Simulation summary

With r2SCAN+rVV10 with HSE06 band edges, we obtain for R-3m KYS₂(10-14)/F-43m ZnSe(110) a valence band offset of KYS₂ with respect to ZnSe of -0.540 eV and a conduction band offset of KYS₂ with respect to ZnSe of 0.370 eV.
Calculations on F-43m InAs(100)/Ima2 Sr₂In₂O₅(100) with r2SCAN+rVV10 with HSE06 band edges yield a valence band offset of InAs with respect to Sr₂In₂O₅ of 0.480 eV and a conduction band offset of InAs with respect to Sr₂In₂O₅ of -1.53 eV.
With r2SCAN+rVV10 with HSE06 band edges, we obtain for P4₂/mmc PtS(001)/R-3c Al₂O₃(01-12), lattice match 3 a valence band offset of PtS with respect to Al₂O₃ of 1.49 eV and a conduction band offset of PtS with respect to Al₂O₃ of -5.14 eV.
With r2SCAN+rVV10 with HSE06 band edges, we obtain for Cmc2₁ Sr₂Nb₂O₇(010)/Fd-3m Si(110), lattice match 2 a valence band offset of Sr₂Nb₂O₇ with respect to Si of -3.35 eV and a conduction band offset of Sr₂Nb₂O₇ with respect to Si of -0.410 eV.
Calculations on Pmn2₁ Ag₃PS₄(010)/Pmn2₁ Cu₃PSe₄(010) with r2SCAN+rVV10 with HSE06 band edges yield a valence band offset of Ag₃PS₄ with respect to Cu₃PSe₄ of -0.836 eV and a conduction band offset of Ag₃PS₄ with respect to Cu₃PSe₄ of 0.388 eV.
Calculations on F-43m AlSb(100)/I-4 ZnAl₂Te₄(100) with r2SCAN+rVV10 with HSE06 band edges yield a valence band offset of AlSb with respect to ZnAl₂Te₄ of 0.475 eV and a conduction band offset of AlSb with respect to ZnAl₂Te₄ of -0.167 eV.
Calculations on Fd-3m ZnGa₂O₄(111)/Cm ScAl₃N₄(010) [wurtzite (11-20)] with r2SCAN+rVV10 with HSE06 band edges yield a valence band offset of ZnGa₂O₄ with respect to ScAl₃N₄ of -1.27 eV and a conduction band offset of ZnGa₂O₄ with respect to ScAl₃N₄ of -1.89 eV.
With r2SCAN+rVV10 with HSE06 band edges, we obtain for Fm-3m Ba₂MgWO₆(110)/Fm-3m SrF₂(110) a valence band offset of Ba₂MgWO₆ with respect to SrF₂ of 3.65 eV and a conduction band offset of Ba₂MgWO₆ with respect to SrF₂ of -1.14 eV.